DFT results

Calculations on CsThS₂F in P2₁/m with SOGGA (remark: doubtful) yield a hole eff. mass (directional harmonic avg.) of 1.425 m0.